Calculated properties

At the r2SCAN level, defect chalcopyrite ZnGa$_{2}$Se$_{4}$ shows a constant-volume specific heat (Cv, 298 K) of 0.316 kJ/(kg K).
At the r²SCAN+U level, YCrGeO$_{5}$ (Pbam) shows a constant-volume specific heat (Cv, 298 K) of 0.493 kJ/(kg K).
According to r2SCAN, post-perovskite CaPtO$_{3}$ has a constant-volume specific heat (Cv, 298 K) of 0.332 kJ/(kg K).
According to r2SCAN, Ca2Pt3O8 (R-3m) has a constant-volume specific heat (Cv, 298 K) of 0.302 kJ/(kg K).
According to r2SCAN, BaZn$_{2}$(AsO$_{4}$)$_{2}$ (R-3) has a constant-volume specific heat (Cv, 298 K) of 0.451 kJ/(kg K).
According to r2SCAN, PbTiO$_{3}$ (P2$_{1}$/m) has a constant-volume specific heat (Cv, 298 K) of 0.326 kJ/(kg K).
At the r2SCAN level, MgPtSc$_{2}$O$_{6}$ (R-3) shows a constant-volume specific heat (Cv, 298 K) of 0.456 kJ/(kg K).
According to r²SCAN+rVV10, TaF$_{5}$ (C2/m) has a constant-volume specific heat (Cv, 298 K) of 0.437 kJ/(kg K).
According to r2SCAN, columbite TiO$_{2}$ has a constant-volume specific heat (Cv, 298 K) of 0.691 kJ/(kg K).
According to r²SCAN+U, Mg2Ni3O8 (C2/m) has a constant-volume specific heat (Cv, 298 K) of 0.629 kJ/(kg K).
At the r2SCAN level, Cu$_{2}$CdGeSe$_{2}$S$_{2}$ (C2) shows a constant-volume specific heat (Cv, 298 K) of 0.348 kJ/(kg K).
At the r2SCAN level, WSb2O6 (P21) shows a constant-volume specific heat (Cv, 298 K) of 0.330 kJ/(kg K).
At the r²SCAN+rVV10 level, Ag2HgSiSe3S (Cm) shows a constant-volume specific heat (Cv, 298 K) of 0.260 kJ/(kg K).
At the r2SCAN level, Cs2SrV4O12 (P4/mmm) shows a constant-volume specific heat (Cv, 298 K) of 0.480 kJ/(kg K).
At the r2SCAN level, NdEr$_{3}$S$_{6}$ (P2$_{1}$/m) shows a constant-volume specific heat (Cv, 298 K) of 0.275 kJ/(kg K).
At the r2SCAN level, Ba$_{2}$TaN$_{3}$ (C2/c) shows a constant-volume specific heat (Cv, 298 K) of 0.249 kJ/(kg K).
At the r²SCAN+U level, SrMnSeO6 (P312) shows a constant-volume specific heat (Cv, 298 K) of 0.501 kJ/(kg K).
At the r²SCAN+rVV10 level, CsCeS$_{2}$ (R-3m) shows a constant-volume specific heat (Cv, 298 K) of 0.282 kJ/(kg K).
According to r²SCAN+rVV10, Ba$_{2}$Ca$_{2}$P$_{2}$O (I4/mmm) has a constant-volume specific heat (Cv, 298 K) of 0.373 kJ/(kg K).
According to r²SCAN+rVV10, KErTe$_{2}$ (R-3m) has a constant-volume specific heat (Cv, 298 K) of 0.211 kJ/(kg K).
At the r2SCAN level, PtSi$_{3}$As$_{2}$ (P1) shows a constant-volume specific heat (Cv, 298 K) of 0.301 kJ/(kg K).
At the r²SCAN+U level, BaCoNb$_{2}$O$_{8}$ (P-1) shows a constant-volume specific heat (Cv, 298 K) of 0.439 kJ/(kg K).
At the r²SCAN+U+rVV10 level, NH$_{4}$Co(HCO$_{2}$)Cl$_{2}$ (C2/c) shows a constant-volume specific heat (Cv, 298 K) of 0.853 kJ/(kg K).
According to r²SCAN+rVV10, BaMg$_{2}$Sb$_{2}$ (P-3m1) has a constant-volume specific heat (Cv, 298 K) of 0.277 kJ/(kg K).